trigonal LiCdRuF6 (space group P-31c) by r2SCAN shifted to the HSE06 gap => refractive index at 589 nm (across c) 1.63, refractive index at 589 nm (along c) 1.60
monoclinic TlYSiS4 (space group P21/m) by r2SCAN+rVV10 shifted to the HSE06 gap => refractive index at 589 nm (nearly perpendicular to the bc plane) 2.47, refractive index at 589 nm (along b) 2.50, refractive index at 589 nm (at 10° from c) 2.54
rhombohedral HgMnCl6 (space group R-3m) by r2SCAN+U+rVV10 shifted to the HSE06 gap => refractive index at 589 nm (across c) 2.68, refractive index at 589 nm (along c) 2.19
NbSe2Cl2 (space group P-1) by r2SCAN+rVV10 shifted to the HSE06 gap => refractive index at 589 nm (at 20° from c) 2.62, refractive index at 589 nm (at 10° from a) 2.79, refractive index at 589 nm (at 28° from b) 2.96
Zr2Ru3Bi2 (space group R3m) by r2SCAN shifted to the HSE06 gap+SOC => refractive index at 589 nm (across c) 4.71, refractive index at 589 nm (along c) 4.40
monoclinic Cs3CeAc2Te6 (space group C2/m) by r2SCAN+rVV10 shifted to the HSE06 gap => refractive index at 589 nm (perpendicular to the ab plane) 2.20, refractive index at 589 nm (along a) 2.30, refractive index at 589 nm (along b) 2.30
triclinic RbCON4H (space group P-1) by r2SCAN shifted to the HSE06 gap => refractive index at 589 nm (at 18° from c) 1.44, refractive index at 589 nm (at 36° from a) 1.72, refractive index at 589 nm (at 39° from b) 1.75
monoclinic Mn(PO4)F (space group P21/c) by r2SCAN+U shifted to the HSE06 gap => refractive index at 589 nm (along c) 2.17, refractive index at 589 nm (along b) 2.22, refractive index at 589 nm (perpendicular to the bc plane) 2.30